First-principles data

| crystal | system | functional | remark | result |
|---|---|---|---|---|
| β-Si$_{3}$N$_{4}$(10$\bar{1}$0) (bare, then 2 N exchanged for 3 O, 3.0/nm²) | recoil ejection of SiO from the surface, kick along the outward normal to the group SiO as a whole with ligands that it shared with its neighbours, which has 2 Si-N, 1 Si-O and 1 O-Si bonds to the surface and whose Si lies 0.88 Å below the highest atom, 1.32 nm² cell at 0 K, one trajectory after a recoil of 13.9 eV, the departing fragment being the kicked atoms with any ligands that hung on them, less any that have broken away | r2SCAN molecular dynamics | - | spin moment integrated in the departing fragment's atomic spheres at 118.66 fs 0.00 μB |
| single layer of MoS$_{2}$, modified by S→Cl substitution at 2.9 per nm² | recoil ejection of Mo from the surface, kick along the outward normal to the Mo atom, which has 4 Mo-S and 2 Mo-Cl bonds to the surface and lies 1.90 Å below the highest atom, 1.40 nm² cell at 0 K, one trajectory after a recoil of 12.14 eV, the departing fragment being the kicked atoms with any ligands that hung on them, less any that have broken away | r2SCAN molecular dynamics | - | spin moment integrated in the departing fragment's atomic spheres at 10.57 fs 0.03 μB; spin moment integrated in the departing fragment's atomic spheres at 24.7 fs 1.92 μB; spin moment integrated in the departing fragment's atomic spheres at 45.03 fs 2.77 μB; spin moment integrated in the departing fragment's atomic spheres at 69.27 fs 3.31 μB; spin moment integrated in the departing fragment's atomic spheres at 94.61 fs 3.10 μB; spin moment integrated in the departing fragment's atomic spheres at 115.48 fs 2.75 μB |
| bare monoclinic HfO2(-111) | recoil ejection of Hf from the surface, kick 25° from the outward normal at a random open azimuth to the Hf atom, which has 6 Hf-O bonds to the surface and lies 0.91 Å below the highest atom, 1.31 nm² cell at 0 K, one trajectory after a recoil of 28.91 eV, the departing fragment being the kicked atoms with any ligands that hung on them, less any that have broken away | r2SCAN molecular dynamics | may be off, as the trajectory didn't conserve energy well | spin moment integrated in the departing fragment's atomic spheres at 11.1 fs 0.00 μB; spin moment integrated in the departing fragment's atomic spheres at 21.53 fs 0.00 μB; spin moment integrated in the departing fragment's atomic spheres at 32.93 fs 0.00 μB; spin moment integrated in the departing fragment's atomic spheres at 44.68 fs 0.00 μB; spin moment integrated in the departing fragment's atomic spheres at 59.83 fs 0.00 μB; spin moment integrated in the departing fragment's atomic spheres at 74.12 fs 0.00 μB |